{"formula": "HgZn2SeTe2", "sg": "P3m1", "case": "I substituting for Se (next to 4 Zn), 1 in 6", "xc": "DFT (LDA)", "remark": "doubtful: it includes the strain energy of another functional's geometry", "ΔE_sub [eV]": 0.7}
{"formula": "tetragonal Al3AuRu2", "sg": "P4/mmm", "case": "(110)-oriented surface, 6.5 Å film", "xc": "DFT-PBEsol", "surface energy γ [J m-2]": 1.9}
{"formula": "hexagonal Ga2S3", "case": "Se on the S site (site 1 of 3), 1 in 18", "xc": "PET-OMat-S+D3(BJ) (machine-learned potential)", "ΔE_sub [eV]": 0.4}
{"formula": "BeP2", "sg": "C2/c", "case": "Mg substituting for P (site 2 of 5), 1 in 32", "xc": "DFT (LDA)", "calculated energy gap between occupied and unoccupied states [eV]": 0.000}